Computed values

Crystal, Case, Functional, Maximum Cl-Y-N angle [deg]
gaseous YCl3(NH3)⁺, "doublet, cation of: amminetrichloroyttrium", ωB97X-D3(BJ), 112